C2H5(ads) on CO-precovered Rh(111) with a CO areal density of 9.9 × 10^14 cm⁻², 1.01 nm² of surface per periodic cell by optB88-vdW//rev-vdW-DF2 (remark: the same calculation in rev-vdW-DF2 missed its lab check on clean surfaces) -> formation energy (against CH4(g) and H2(g)) 1.47 eV, change in adsorption energy from the clean surface (positive if weaker) 0.56 eV
diamond-cubic Ge [Fd-3m], P on Ge's site next to P on Ge's site, net spin 1 μB at charge +1 and 0 μB at charge 0 by hybrid DFT (HSE06) (remark: the pair isn't bound at some charges; from an extrapolated curve; such barriers missed their lab check, and real ones can be far lower) -> classical capture barrier from the configuration-coordinate curves (electron capture at charge +1) 0.10 eV
zinc-blende AlAs [F-43m], Si on Al's site next to Si on Al's site, charge 0, Cs symmetry by HSE06 at r2SCAN's lattice (remark: the defect has a further local mode, which wasn't calculated) -> mean distance from Si to 4 As neighbours (for the defect's Si with the shorter distance to its nearest As, 64-site cell, one k-point) 2.388 Å, mean distance from Si to 3 As neighbours (for the defect's Si with the longer distance to its nearest As, 64-site cell, one k-point) 2.399 Å
Al(111) (clean surface), C atom (bonded to 2 H, O and C; one of 4 alike) of intact adsorbed Si(OEt)4, adsorbate coverage of 0.91 per nm² by RPBE ΔSCF on r2SCAN+rVV10 geometries (remark: not checked against measurements; the hole is probably overscreened in this small cell) -> core-level C 1s binding-energy shift (relative to C bonded to 2 H, O and C in gaseous Si(OEt)4, after adding the adsorbate-free surface's work function) -0.41 eV
gaseous PH2(OEt), name: ethoxyphosphine by binary-encounter-Bethe (BEB) theory on G0W0 levels//ωB97X-D3(BJ) (remark: not checked against measurements) -> total electron-impact ionization cross section at 12 eV 0.408 Å², total electron-impact ionization cross section at 15 eV 1.53 Å², total electron-impact ionization cross section at 20 eV 4.10 Å², total electron-impact ionization cross section at 30 eV 7.97 Å², total electron-impact ionization cross section at 50 eV 11.1 Å², total electron-impact ionization cross section at 70 eV 11.7 Å²
MgO (magnesium monoxide), Mg-site Ga adjacent to Mg-site Sc, charge +1, spin 1/2, about C2v symmetry, nucleus: O with 5 Mg at 2.07 to 2.13 Å and 1 Ga at 2.17 Å, 2.17 Å from the atom with the most spin, mean of 2 alike by r2SCAN on HSE06 geometries (remark: this charge is never the stable one) -> quadrupole coupling eQVzz/h of ¹⁷O -1.27 MHz, net spin on the atom (in its Voronoi cell) 0.081 electrons
monoclinic ZrO2 [P21/c], Sn on Zr's site, net spin 0 μB at charge 0 and 1 μB at charge -1 by DD-r2SCAN (remark: one charge is never the lowest (negative U); the host also self-traps holes; such values missed their lab check) -> emission width at 0 K (hole capture at charge -1) 0.64 eV
β-Si3N4(0001) with 6.0 Si-H and 6.0 NH per nm², etch step (*N)2(*NH)SiH + HCl(g) → (*N)2SiHCl···*NH2 (HCl adding across the Si-N back bond (to *NH)), 1.50 nm² cell by r2SCAN+rVV10 -> zero-point correction to the adsorption energy before reaction 0.05 eV
amorphous In-Zn oxide (In:Zn = 1:5), Zn atom (bonded to 3 O and 1 H; to 4 O without the defect; 1.81 Å from the defect) at an O vacancy holding one H (charge -1; as H on metal; the missing O was bonded to 2 In and 2 Zn; nearest metals Zn at 1.8 Å, Zn at 2.0 Å, In at 2.3 Å, In at 2.7 Å and Zn at 3.4 Å) by DFT (r2SCAN) (remark: such values missed their lab check; a learned potential made the glass; it may ionize in a larger cell; metals trap two of the electrons, and in HSE06 such forms are almost never as stable as charge +1) -> quadrupole coupling C_Q of ⁶⁷Zn 23.7 MHz, field-gradient asymmetry η 0.27
β-gallium sesquioxide [C2/m, No. 12], Ga-site Fe adjacent to Ga-site Li, charge 0, spin 5/2, on the Ga site with 4 O at a mean 1.84 Å and the Ga site with 6 O at a mean 2.00 Å, about C1 symmetry, nucleus: O with 1 Fe at 1.73 Å, 1 Ga at 1.87 Å and 1 Li at 1.96 Å, 1.73 Å from the atom with the most spin by hybrid DFT (HSE06) -> isotropic ¹⁷O hyperfine coupling a -5.73 MHz, axial ¹⁷O hyperfine coupling b (A∥ = a + 2b) 6.45 MHz, quadrupole coupling eQVzz/h of ¹⁷O -6.85 MHz, field-gradient asymmetry η 0.35, net spin on the atom (in its Voronoi cell) 0.122 electrons, net s spin on the atom (in its PAW sphere) 0.004 electrons
solid Fe(C14H14O) (C14H14O has SMILES CC(CC([O-])=C1C=CC=C1)c1cc[cH-]c1), molecular crystal, space group P212121, 4 formula units per primitive cell by PBE0-D4//rev-vdW-DF2 (remark: the same calculation in rev-vdW-DF2 missed its lab check on differences between like compounds; melting and decomposition are ignored; this method overstates metal-organics' vapor pressures, on average over tenfold) -> log10 of the vapor pressure in Pa (25 °C) -0.6, log10 of the vapor pressure in Pa (75 °C) 1.8, log10 of the vapor pressure in Pa (125 °C) 3.6, log10 of the vapor pressure in Pa (175 °C) 5.0, sublimation temperature at a vapor pressure of 1 Torr 356 K
the gas-phase insertion NbH3Cp2 + SiCl2 → NbH2(SiHCl2)Cp2 by transition-state theory with Eckart tunneling on PW6B95-D3(BJ)//ωB97X-D3(BJ) (remark: the same calculation in ωB97M-V missed its lab check on rates; overstated, as the saddle lies below the reactants; may be far slower at low pressure) -> log10 of the rate constant in cm³ molecule⁻¹ s⁻¹ (100 °C, high-pressure limit) -9.6, log10 of the rate constant in cm³ molecule⁻¹ s⁻¹ (200 °C, high-pressure limit) -9.8, log10 of the rate constant in cm³ molecule⁻¹ s⁻¹ (300 °C, high-pressure limit) -10.5, log10 of the rate constant in cm³ molecule⁻¹ s⁻¹ (400 °C, high-pressure limit) -11.2
amorphous In-Ga-Zn oxide (In:Ga:Zn = 4:1:1), O atom (bonded to 3 In; 2.72 Å from the defect) at interstitial H (charge +1; as a hydroxyl; nearest metals In at 2.4 Å, In at 2.6 Å, In at 2.7 Å, Ga at 2.8 Å and Ga at 2.8 Å) by DFT (r2SCAN) (remark: not checked against measurements; a learned potential made the glass; includes a lasting rearrangement of the glass; without the cell's charged background, about 0.2 eV higher per unit of positive charge; with the core hole its sign may differ) -> initial-state O 1s binding-energy shift (relative to its element's mean in the defect-free film) -0.32 eV, initial-state O 1s binding-energy shift (relative to the same atom without the defect) 0.09 eV
I loss from SiI3N(CH3)2* to give SiI2N(CH3)2* and I* on the Si-terminated (210) facet of HfSi (axis convention b < c < a) by optB88-vdW//rev-vdW-DF2 (remark: the same calculation in rev-vdW-DF2 missed its lab check; an adsorbate has partly split; it probably has a faster way to split; further bonds break past the saddle) -> activation barrier from the adsorbed reactant 0.11 eV
wurtzite MgO with 1 Zn for Mg in 16 formula units, stress-free, space group Amm2 by HSE06 on r2SCAN+rVV10 geometries (remark: not checked against measurements; the wurtzite cell's phonons weren't tested) -> calculated band gap 4.90 eV
Rh-substituted PtSi(011) (Si-terminated, one Si → Rh, site depth 3.1 Å), lattice parameters b < a < c by BEEF-vdW on rescaled rev-vdW-DF2 geometries (remark: the same calculation in rev-vdW-DF2 missed its lab check on pure metals) -> substitution energy (Rh taken from solid Rh, Si returned to solid Si) 1.15 eV, segregation energy (from the like site 5.1 Å deep, negative if this site is favored) -0.26 eV
(2×1)-reconstructed Si(100) carrying one F on every dimer atom, etch step (*Si)SiF3 + Cl(g) → *Si• + SiClF3(g) (Cl• breaking the last Si-Si back bond; once the site has reacted with 2 F2), simulation cell with a 1.18 nm² cross-section parallel to the surface by r2SCAN+rVV10 (remark: not checked against measurements; its electronic state is in doubt; without the halogen atom's spin-orbit coupling) -> reaction energy (from the separated reactants to the adsorbed products, before desorption) -2.85 eV
Mn substituting for Al at the coincidence interface of Al3Sc(111) with Ta-terminated WC-type TaN(0001), solute at its lowest-energy site, one per 0.87 nm², with TaN strained -1.6% and -1.6% to fit a 1:4 surface-cell match at 0° rotation by DFT (r2SCAN) (remark: an idealized interface, with no sites tried inside the TaN) -> shortest Mn-Al distance from the solute 2.80 Å, shortest Mn-Sc distance from the solute 2.87 Å, Hirshfeld magnetic moment of the Mn solute 3.85 μB, Voronoi volume of the Mn solute 17.1 Å³
GaN(10-10) facet whose top Ga atoms each carry one NH2 and whose top N atoms each carry one H, etch step *Ga + *NH2 + HCl(g) + H2O(g) → *Ga-Cl + H2O(g) + NH3(g) (HCl turning NH2 into NH3, with H2O as the proton's relay), computational cell spanning 0.99 nm² in the surface plane by rev-vdW-DF2//r2SCAN+rVV10 (remark: not checked against measurements; a higher saddle may lie on the way; a lower path may exist; the saddle covers only a later part of the step; the saddle covers only part of the step) -> reverse barrier (from the adsorbed products) 0.97 eV
reaction Zr(CH3)2Cp2(g) + Si2H6(g) → ZrSi2(s) + CpH(g) + 7/2 C2H4(g) + H2(g) by optB88-vdW//rev-vdW-DF2 (remark: this method missed its lab check, putting depositions too far uphill) -> electronic reaction energy 1.11 eV, reaction free energy with each gas at 1 bar (200 °C) -1.07 eV, reaction free energy with each gas at 1 bar (300 °C) -1.54 eV, reaction free energy with each gas at 1 bar (400 °C) -2.01 eV
gas-phase dissociation CoCp(CO)(thf)⁻ (in loosely held pieces) → CoCp(thf)⁻ (as loosely held pieces) + CO, thf: tetrahydrofuran by ωB97M-V//ωB97X-D3(BJ) (remark: not checked against measurements; spin-contaminated) -> dissociation energy at 0 K 2.16 eV
gaseous Y(NCO)3⁺, doublet, cation of: tris(isocyanato)yttrium by ωB97X-D3(BJ) -> zero-point energy 1.047 eV
[Pb(H3SiO4)(OH)(H2O)2](aq), seesaw, singlet, ligand bound by 1 O, protonated at O ×3; ligand, in any protonation state: silicate by B3LYP-D4/C-PCM with no outer waters -> highest harmonic wavenumber 3832 cm-1
Mo [Im-3m], Mn-Mn pair (Mn on Mo's site), 108-site supercell by RPBE on rescaled r2SCAN geometries (remark: not checked against measurements; the functionals find different magnetic states; only an order of magnitude, with no vibrational entropy) -> log10 of the equilibrium pairing constant (the pairs' concentration over the product of the lone atoms', all per host atom, in dilute solution at 100 °C) 1.7, log10 of the equilibrium pairing constant (the pairs' concentration over the product of the lone atoms', all per host atom, in dilute solution at 400 °C) 1.2
TiAl3 (titanium trialuminide) [I4/mmm, No. 139], vacancy-mediated migration of Be, substitutional on the Al site, paired with an Al vacancy, chemical potentials limited by the elemental phases or spontaneous vacancy formation, competing compounds neglected by PBEsol on r2SCAN geometries (remark: the same calculation in r2SCAN missed its lab check; diffusion in real samples may be far faster) -> activation energy of diffusion with equilibrium vacancies (Ti-rich) 3.05 eV, activation energy of diffusion with equilibrium vacancies (Al-rich) 3.59 eV
clean Si-Co-Si trilayer-terminated CoSi2(111), O atom (bonded to Mo, and to Si of the surface) of intact adsorbed MoOCl4, adsorbate coverage of 0.91 per nm² by PBEsol ΔSCF on r2SCAN+rVV10 geometries (remark: its lab check passed, but had no case like this; partly dissociated, with a bond stretched by over 18%; at best metastable, as a reacted form is lower) -> core-level O 1s binding energy (from the Fermi level, calibrated to one measured line) 530.20 eV
As vacancy near the interface of pseudomorphic In0.5Ga0.5As on InP(001), in the In0.5Ga0.5As, 0.8 Å away from interface 1, site bonded to 1 gallium and 3 indium atoms by hybrid DFT (HSE06) (remark: one site in one model) -> net spin moment (charge state -1) 0.00 μB, shortest distance across the vacancy, Ga-In (charge state -1) 2.88 Å
gas-phase silylation Sc(Me-amd)3 + SiH4 → Sc(Me-amd)2(SiH3) + HMe-amd, HMe-amd: N,N'-dimethylacetamidine, Me-amd: N,N'-dimethylacetamidinate by ωB97X-D3(BJ) -> activation entropy at 298 K and 1 bar (from separated reactants, singlet path) -148.1 J/(mol K), zero-point contribution to the activation enthalpy (from separated reactants, singlet path) 0.8 kJ/mol
cubic yttrium sesquioxide [Ia-3, No. 206], Y-site Hf adjacent to Y-site Si, charge state -1, C1 symmetry by DFT (r2SCAN) -> mean distance from Si to 2 O neighbours (for the defect's Si) 1.714 Å, net spin moment 1 μB
excess Sn atom in non-crystalline Si2N2O, q = +1, midgap Fermi level, mean over the most stable site in each supercell by PBEsol on r2SCAN geometries (remark: not checked against measurements; a learned potential made the glass; the guest binds to a flaw of the glass in some cells; this method may prefer other sites) -> solution energy (against bulk Sn) 2.49 eV, solution energy (against a free Sn atom) -1.08 eV
(101)-oriented alpha-cristobalite SiO2 with a silanol number of 4.9 OH/nm2 (all single silanols), reaction La-O-H* + ZrCl4 → La-O-ZrCl3* + HCl (next cycle's ligand exchange; following O-H* + LaCp3 → O-La(C5H5)2* + CpH and then O-La(C5H5)2* + H2O → O-La(C5H5)(OH)* + CpH and then O-La(C5H5)(OH)* + H2O → O-La(OH)2* + CpH; the grafted La is bonded to two O and two OH of the surface), calculated in a cell of 1.63 square nanometers by transition-state theory on RPBE//r2SCAN+rVV10 (remark: r2SCAN+rVV10 missed its lab check on barriers; a lower path may exist; the starting surface has a lower form) -> log10 of the rate constant of crossing the barrier in s⁻¹ (from the adsorbed state, 100 °C) 2.8, log10 of the rate constant of crossing the barrier in s⁻¹ (from the adsorbed state, 200 °C) 5.1, log10 of the rate constant of crossing the barrier in s⁻¹ (from the adsorbed state, 300 °C) 6.6, log10 of the rate constant of crossing the barrier in s⁻¹ (from the adsorbed state, 400 °C) 7.7
TiN(111) surface with every next-layer N site occupied by NH, reaction N-TiCl3* + NH3 + NH3 → N-TiCl2(NH2)* + NH3·HCl (co-reactant's ligand exchange; following N-H* + TiCl4 → N-TiCl3* + HCl; the grafted Ti is bonded to one N and two NH of the surface), cell cross-section 0.93 nm² parallel to the surface by rev-vdW-DF2//r2SCAN+rVV10 (remark: not checked against measurements) -> co-adsorption energy of both molecules before reaction (negative if bound) -1.24 eV, reaction energy (from the separated reactants to the adsorbed products, before desorption) -0.55 eV